First-principles data

According to r2SCAN+rVV10, C18H12F4 (P-1) has a formation energy from the elements of -0.26 eV atom⁻¹. At the DFT-PBEsol level, YSc2Se3 (P-3m1) shows a density of states within about 0.2 eV of the Fermi energy of 0.551 states/eV per atom.